First-principles data

Compound; Symmetry; Method; Density of states within about 0.2 eV of the Fermi level [states/eV per atom]; Mean Fermi velocity [10⁵ m/s]; Shear modulus (Hill average) [GPa]; Young's modulus (Hill average) [GPa]; Elastic constant C11 [GPa]; Elastic constant C12 [GPa]
NiAs-type ScTe; P63/mmc; DFT-PBEsol; 0.775; 3.235; 36.99; 94.43; 98.57; 39.39